Calculations on the O self-interstitial in monoclinic hafnium dioxide (net spin moment: 0 μB for charge +2, 1 μB for charge +1) with DD-r²SCAN (remark: a lower electronic state was found; the host also self-traps holes; such barriers missed their lab check, and real ones can be far lower) yield a height of the crossing point above the initial-state minimum in the configuration coordinate diagram, hole capture at q = +1 of 0.12 eV.